1. ScKO2 (R-3m, rhombohedral): r²SCAN rms displacement at 298 K (K, c) 0.089 Å, rms displacement at 298 K (K, perpendicular to c) 0.098 Å, rms displacement at 298 K (Sc, c) 0.070 Å, rms displacement at 298 K (Sc, perpendicular to c) 0.062 Å, rms displacement at 298 K (O, c) 0.075 Å, rms displacement at 298 K (O, perpendicular to c) 0.073 Å
2. GaLiSi2O6 (C2/c, monoclinic), conduction electrons: r²SCAN + SOC Seebeck coefficient at 300 K (doping 1e+18 per cm³) -393 μV/K, Seebeck coefficient at 300 K (doping 1e+19 per cm³) -203 μV/K, Seebeck coefficient at 300 K (doping 1e+20 per cm³) -63 μV/K
3. HgCdTe2 (Cm): HSE06 + SOC undoped conductivity over relaxation time (300 K) 0.00016 ×10¹⁸ per Ω m s, undoped conductivity over relaxation time (600 K) 0.035 ×10¹⁸ per Ω m s, undoped conductivity over relaxation time (900 K) 0.25 ×10¹⁸ per Ω m s
4. C10H14CdN4O4 (P-1, triclinic), hole transport: r²SCAN + SOC Seebeck coefficient at 900 K (doping 1e+18 per cm³) 762 μV/K, Seebeck coefficient at 900 K (doping 1e+19 per cm³) 563 μV/K, Seebeck coefficient at 900 K (doping 1e+20 per cm³) 364 μV/K, Seebeck coefficient at 900 K (doping 1e+21 per cm³) 161 μV/K